Calculated properties

## amorphous Al2O3 on an amorphous InGa3Zn2O8 substrate, interstitial O (charge -2; 2.8 Å into the amorphous Al2O3 from the interface; nearest its centre are O at 0.0 Å, Al at 1.8 Å and Al at 1.9 Å) in a stack
PBEsol on HSE06 geometries results
remark: atoms' shifts narrowly missed their lab check; one small model of the interface; includes a wider rearrangement of the stack
defect-induced initial-state Al 2p core-level shift for one atom 1.8 Å from the defect center: -1.38 eV
defect-induced Al 2p core-level binding energy shift (initial-state approximation, single atom at 1.9 Å from the defect centre, lower-valued of 2 groups there): -1.17 eV
initial-state Al 2p core-electron binding energy shift (ΔCEBE) induced by the defect on one atom lying 1.9 Å from its centre, the higher in value of 2 classes at that radius: -1.07 eV
defect-induced initial-state O 1s core-level shift for one atom 2.4 Å from the defect center: -1.68 eV
mean initial-state O 1s core-level shift (CLS) in binding energy due to the defect for 2 atoms at 2.5 Å from its centre (lower in value of 2 inequivalent sets there): -1.48 eV
initial-state O 1s core-electron binding energy shift (ΔCEBE) induced by the defect on one atom lying 2.5 Å from its centre, the higher in value of 2 classes at that radius: -1.10 eV